First-principles data

NbTaAl6 [P4/mmm] by MS2 (remark: doubtful: the average over energy may be far from the value at the Fermi level itself, and can even change the other way) → average DOS within approximately ±0.2 eV of the Fermi level 0.137 states/eV per atom
TiRu7 [Fm-3m] by r²SCAN (remark: without LO-TO splitting) → ω_max(Γ) 221 1/cm